| crystal | space group | system | method | remark | result |
|---|---|---|---|---|---|
| TiAlN2 | I41/amd | Rh migration by the vacancy mechanism, an ordered alloy, on N's site, paired with a vacancy of N | RPBE on r2SCAN geometries | not checked against measurements; activation energies built on it missed their lab check | migration barrier (in all three dimensions) 3.32 eV; top of the highest hop in which the guest moves (above the lowest guest-vacancy pair) 0.84 eV |
| diffusion of the Si vacancy along the coincidence interface of Si-terminated NiSi2(111) with N-terminated TiN(111) | - | matched at 7:12 surface cells, rotated by 10.9°, TiN strained by -2.8% and -2.8% | RPBE | the same calculation in r2SCAN missed its lab check; an idealized interface | migration barrier (along [-101]) 1.19 eV; migration barrier (along [1-21]) 1.19 eV; migration barrier in the easiest direction minus the bulk's -0.01 eV; migration barrier in the easiest direction minus the bulk's, plus the segregation energy -0.23 eV |
| Ta4N3 | I4/mmm | Si migration by the interstitial mechanism, vacancy-ordered rock-salt structure | DFT-r2SCAN | not checked against measurements; the ideal crystal is unstable in this method; a lower path may be missing | migration barrier (within the (001) plane) 4.38 eV; upper bound on the migration barrier (in all three dimensions) 5.77 eV; solution energy at the highest saddle (against bulk Si) 8.28 eV |
| TaN | P-62m | Os diffusion via vacancies, substitutional on the Ta site, paired with V_Ta | optB86b-vdW on r2SCAN geometries | not checked against measurements; activation energies built on it missed their lab check | migration barrier (along [001]) 3.64 eV; upper bound on the migration barrier (in all three dimensions) 4.99 eV; top of the highest hop in which the guest moves (above the lowest guest-vacancy pair) 2.01 eV |
| W2C | P-31m | Au migration by the interstitial mechanism | DFT-r2SCAN | not checked against measurements | migration barrier (within the (001) plane) 1.46 eV; migration barrier (in all three dimensions) 2.61 eV; solution energy at the highest saddle (against bulk Au) 7.50 eV |
| Ti2CN | I41/amd | Sb diffusion via vacancies, ordered-alloy cell, substitutional defect at Ti as a complex with a Ti monovacancy | PBEsol on r2SCAN geometries | not checked against measurements; activation energies built on it missed their lab check | migration barrier (in all three dimensions) 4.53 eV; top of the highest hop in which the guest moves (above the lowest guest-vacancy pair) 2.73 eV |
| the Si vacancy on Si/W-terminated C11b WSi2(110) | - | ideal cut | DFT-PBEsol | the same calculation in r2SCAN missed its lab check on pure metals' adatoms; this ideal face wouldn't be stable in equilibrium | migration barrier (along [-110]) 0.69 eV; migration barrier (across [-110]) 0.69 eV |
| TiTaN2 | I41/amd | Zn migration by the vacancy mechanism, an ordered alloy, on N's site, paired with a vacancy of N | DFT-r2SCAN | not checked against measurements; activation energies built on it missed their lab check | migration barrier (along [010]) 2.66 eV; upper bound on the migration barrier (in all three dimensions) 2.74 eV; top of the highest hop in which the guest moves (above the lowest guest-vacancy pair) 1.78 eV |
| MoP | P-6m2 | Mg migration by the vacancy mechanism, on Mo's site, paired with a vacancy of Mo | DFT-r2SCAN | not checked against measurements; a structure wasn't relaxed in its final electronic state; a saddle isn't fully relaxed; activation energies built on it missed their lab check | migration barrier (within the (001) plane) 3.92 eV; upper bound on the migration barrier (in all three dimensions) 5.45 eV; top of the highest hop in which the guest moves (above the lowest guest-vacancy pair) 0.98 eV |
| RhAl | Pm-3m | Mn diffusion via vacancies, substitutional on the Al site, paired with V_Al | DFT-r2SCAN | not checked against measurements; activation energies built on it missed their lab check | migration barrier (in all three dimensions) 2.60 eV; top of the highest hop in which the guest moves (above the lowest guest-vacancy pair) 2.60 eV |
| Hf | P63/mmc | Cr diffusion via vacancies, substitutional on the Hf site, paired with V_Hf | optB86b-vdW on r2SCAN geometries | not checked against measurements | migration barrier (within the (001) plane) 0.79 eV; upper bound on the migration barrier (in all three dimensions) 0.82 eV; top of the highest hop in which the guest moves (above the lowest guest-vacancy pair) 0.79 eV; solute-vacancy binding energy (positive if they attract) -0.01 eV |
| Ti2AlN | P63/mmc | Sb diffusion via vacancies, substitutional on the Al site, paired with V_Al | optB86b-vdW on r2SCAN geometries | not checked against measurements; activation energies built on it missed their lab check | migration barrier (within the (001) plane) 0.77 eV; top of the highest hop in which the guest moves (above the lowest guest-vacancy pair) 0.52 eV |
| HfC | Fm-3m | Ir diffusion via vacancies, substitutional on the Hf site, paired with V_Hf | optB86b-vdW on r2SCAN geometries | not checked against measurements; activation energies built on it missed their lab check | migration barrier (in all three dimensions) 5.50 eV; top of the highest hop in which the guest moves (above the lowest guest-vacancy pair) 4.63 eV |
| diffusion of the pair of substitutional S and a vacancy on Ir sites along the Σ5 (310)[001] symmetric tilt grain boundary in CsCl-type IrAl | - | - | DFT-r2SCAN | not checked against measurements; a path might leave an antisite behind; a lower path may exist | migration barrier (along [1-30]) 5.25 eV; migration barrier in the easiest direction minus the bulk's -2.08 eV; migration barrier in the easiest direction minus the bulk's, plus the segregation energy -3.47 eV |
| Ni3Si | Pm-3m | Co diffusion via vacancies, substitutional on the Ni site, paired with V_Ni | optB86b-vdW on r2SCAN geometries | not checked against measurements; an upper bound; activation energies built on it missed their lab check | migration barrier (in all three dimensions) 1.13 eV; top of the highest hop in which the guest moves (above the lowest guest-vacancy pair) 1.13 eV |
| cubic Y2O3 | Ia-3 | Fe migration by the interstitial mechanism, path: the lowest for long-range travel, charge 0 | DFT-HSE06 | not checked against measurements | migration barrier 0.94 eV |
| TaB2 | P6/mmm | Pd migration by the interstitial mechanism | DFT-r2SCAN | not checked against measurements; the ideal crystal is unstable in this method | migration barrier (within the (001) plane) 4.31 eV; upper bound on the migration barrier (in all three dimensions) 4.35 eV; solution energy at the highest saddle (against bulk Pd) 10.95 eV; energy of the true interstitial above the lowest form, where it takes a host atom's site 4.16 eV; migration barrier as a true interstitial, never resting on a host atom's site 0.15 eV |
| Ni2Al3 | P-3m1 | In diffusion via vacancies, substitutional on the Al site, paired with V_Al | PBEsol on r2SCAN geometries | not checked against measurements; an upper bound; activation energies built on it missed their lab check | migration barrier (within the (001) plane) 1.11 eV; upper bound on the migration barrier (in all three dimensions) 1.62 eV; top of the highest hop in which the guest moves (above the lowest guest-vacancy pair) 0.63 eV |
| NbB2 | P6/mmm | Na_i diffusion | RPBE on r2SCAN geometries | not checked against measurements | migration barrier (within the (001) plane) 0.96 eV; migration barrier (in all three dimensions) 1.56 eV; solution energy at the highest saddle (against bulk Na) 12.40 eV; energy of the true interstitial above the lowest form, where it takes a host atom's site 0.66 eV; migration barrier as a true interstitial, never resting on a host atom's site 0.31 eV |
| TiB2 | P6/mmm | Be_i diffusion | DFT-r2SCAN | not checked against measurements | migration barrier (within the (001) plane) 0.57 eV; migration barrier (in all three dimensions) 1.36 eV; energy of the true interstitial above the lowest form, where it takes a host atom's site 0.22 eV; migration barrier as a true interstitial, never resting on a host atom's site 0.35 eV |
| ZrN | Fm-3m | K migration by the vacancy mechanism, on Zr's site, paired with a vacancy of Zr | RPBE on r2SCAN geometries | not checked against measurements; activation energies built on it missed their lab check | migration barrier (in all three dimensions) 3.92 eV; top of the highest hop in which the guest moves (above the lowest guest-vacancy pair) 2.22 eV |
| diffusion of the Mo self-interstitial along the coincidence interface of tetragonal MoSi2(110) with N-terminated TiN(111) | - | 4:9 lattice match, 0.1° rotation, strains of 0.9% and 0.6% in TiN | DFT-PBEsol | the same calculation in r2SCAN missed its lab check; an idealized interface | migration barrier (along [-111]) 3.24 eV; migration barrier (in the plane, perpendicular to [-111]) 3.24 eV; migration barrier in the easiest direction minus the bulk's 2.00 eV; migration barrier in the easiest direction minus the bulk's, plus the segregation energy -6.29 eV |
| NbAl3 | I4/mmm | Ga diffusion via vacancies, substitutional on the Al site, paired with V_Al | DFT-r2SCAN | not checked against measurements; activation energies built on it missed their lab check | migration barrier (within the (001) plane) 1.13 eV; upper bound on the migration barrier (in all three dimensions) 1.31 eV; top of the highest hop in which the guest moves (above the lowest guest-vacancy pair) 0.96 eV |
| interstitial F diffusion along the Σ3 (111)[1-10] symmetric tilt boundary of CsCl-type NiAl | - | - | DFT-PBEsol | not checked against measurements; some host atoms leave their sites in the lowest form | migration barrier (along [1-10]) 0.59 eV; migration barrier (along [11-2]) 0.59 eV; migration barrier in the easiest direction minus the bulk's 0.35 eV; migration barrier in the easiest direction minus the bulk's, plus the segregation energy -1.15 eV |